According to B3LYP-D4/C-PCM, the first saddle point along the Ge–Si bond-breaking path for GeH2(SiH3)-SiH3 (SiGe cluster model) + F⁻ in water (2 further explicit waters, etchant at 1 mol/L, direct path with no adduct; at this point: Ge-F forms, Ge-O forms and Ge-Si breaks) has a Ge–Si(leaving group) distance of 4.007 Å and an imaginary frequency magnitude of 73 cm⁻¹.
At the DFT (r2SCAN) level, Zn_i diffusion in hexagonal tantalum nitride (TaN) (P-62m, hexagonal) shows a Bader charge on Zn at the saddle point of 0.18 e, a m_Zn at the TS of 0 μ_B, a relaxation volume ΔV_rel at the transition state of 17.1 Å³, a d_min(Zn-N) at the TS of 1.86 Å and a d_min(Zn-Ta) at the TS of 2.22 Å.
According to optB88-vdW//rev-vdW-DF2, the BOC(CH3)(CHC(CH3)(O)) adsorbate on Pt(111) (remark: the same calculation in rev-vdW-DF2 missed its lab check) has a formation energy relative to BH3(g), H2O(g), CH4(g) and H2(g) of 1.85 eV.
According to PBE0-D3(BJ)//ωB97X-D3(BJ), gaseous CdO (name: cadmium monoxide) (remark: not checked against measurements; the neutral has a lower form; this method's vertical and adiabatic electronic energies are in an impossible order, so at least one is poor) has an adiabatic electron affinity of 2.02 eV.
At the DFT (r2SCAN) level, an O atom (bonded to 1 Ga and 3 Zn; 3.34 Å from the defect) at an O vacancy (charge +2; the missing O was bonded to 1 Ga and 3 Zn; nearest metals Ga at 2.0 Å, Zn at 2.1 Å, Zn at 2.7 Å, Zn at 2.8 Å and Ga at 3.4 Å) in a-InGaZnO (In:Ga:Zn = 1:3:6) (remark: not checked against measurements; a learned potential made the glass; without the cell's charged background, about 0.2 eV higher per unit of positive charge; with the core hole its sign may differ) shows an initial-state O 1s core-level shift (CLS) from the mean O binding energy in the defect-free film of 0.64 eV and a ΔEB(O 1s, initial state) with respect to the same site in the defect-free cell of -0.04 eV.
At the DFT-PBEsol level, the band of the symmetric Ru-C stretch of CH2 bonded to C and two Ru (one mode per cell) at the reacting site after the step Et* → CH2=CH2* + H* (earlier: Et is adsorbed alone) on pristine Ru(0001) (1.0 nm² cell) (remark: such values missed their lab check in r2SCAN+rVV10; the product may have lower forms) shows a harmonic frequency of 411 cm⁻¹.
According to DFT (r2SCAN), Ga at the Σ9 (221)[1-10] symmetric tilt grain boundary in bcc Mo (substituting for Mo 2.3 Å from the boundary plane, one solute atom per 0.89 nm²) (remark: this method missed its lab check) has an E_seg relative to a substitutional site in bulk Mo (negative if bound) of -0.40 eV.
According to LAK ΔSCF on r2SCAN geometries, an In atom (with a share of the trapped electrons; neighbours O at 2.15, 2.28, 2.28 and 2.30 Å; nearest metal In at 2.96 Å; 5.11 Å from the defect) at interstitial H (charge -1; as a hydroxyl; nearest metals Zn at 2.6 Å, Zn at 2.6 Å, In at 2.7 Å, In at 2.7 Å and Zn at 3.0 Å) in amorphous In-Zn oxide (In:Zn = 1:1) (remark: not checked against measurements; a learned potential made the glass; it may ionize in a larger cell; metals trap two of the electrons, and in HSE06 such forms are almost never as stable as charge +1; includes a lasting rearrangement of the glass; without the cell's charged background, about 0.2 eV higher per unit of positive charge) has an In 3d binding energy relative to the average for indium in the defect-free film of 0.04 eV.
According to r2SCAN+rVV10, the ligand transfer O* + SOCl2 → O-SOCl* + Cl*, which hands Cl to a top Sc atom (originally bonded to 5 O) on bare bixbyite Sc2O3(111) (1.67 nm² cell) (remark: the ligand ends on another atom) has a d(Cl-Sc) in the product for the intended bond of 4.23 Å and a length of the S–O bond formed in the reaction, in the product geometry of 1.56 Å.
According to ωB97X-D3(BJ), the transition state of the gas-phase protolysis Zr(N(CH3)2)4 + CH3OH → Zr(N(CH3)2)3(CH3O) + HN(CH3)2 (singlet path) has an incipient H–N bond distance of 1.48 Å and a Mayer bond order of the developing hydrogen–nitrogen bond of 0.24.
According to LAK on r2SCAN geometries, an O atom (bonded to 2 In and 2 Zn; 2.92 Å from the defect) at an O vacancy holding one H (charge -1; as H on metal; the missing O was bonded to 1 In and 3 Zn; nearest metals Zn at 2.0 Å, Zn at 2.2 Å, In at 2.2 Å, Zn at 2.4 Å and Zn at 3.2 Å) in amorphous In-Ga-Zn oxide (In:Ga:Zn = 2:1:3) (remark: such values missed their lab check; a learned potential made the glass; it may ionize in a larger cell; metals trap two of the electrons, and in HSE06 such forms are almost never as stable as charge +1; the sign means little, as η is near 1) has a ¹⁷O quadrupolar coupling constant C_Q of 2.26 MHz.
At the harmonic transition-state theory on optB88-vdW//rev-vdW-DF2 level, the reaction Co(CO)4* → Co(CO)3* + CO* on Si-terminated CoSi2(111) precovered with 8.1 H per nm² (1.12 nm² cell) (remark: the same calculation in rev-vdW-DF2 missed its lab check on clean surfaces' barriers; the layer has a lower arrangement that the search missed; may be too fast, as any rise to the separated fragments isn't counted) shows a log10 of the rate constant of the forward reaction in s⁻¹ at 200 °C of 8.8, a log10 of the rate constant of the forward reaction in s⁻¹ at 300 °C of 9.6, a log10 of the rate constant of the forward reaction in s⁻¹ at 400 °C of 10.1 and a decadic logarithm of the reactive sticking coefficient at 300 °C in the absence of blocking by the layer of 0.0.